First-principles data

HSE06-D3(BJ)//r2SCAN+rVV10 run on α-cristobalite SiO2(101) with 4.9 single silanols per nm², reaction O-H* + SiPh(OMe)3 → O-SiPh(OMe)2* + MeOH (first ligand exchange), 1.63 nm² cell (remark: not checked against measurements) finished: E_ads before reaction (negative = bound) = -1.26 eV, ΔE_rxn from the separated reactants to the separated products = -0.78 eV, reaction energy for the lowest-energy site found, between separated reactants and separated products = -1.06 eV, reaction energy excluding product desorption (separated reactants to adsorbed products) = -1.19 eV, energy required to desorb the gaseous product = 0.41 eV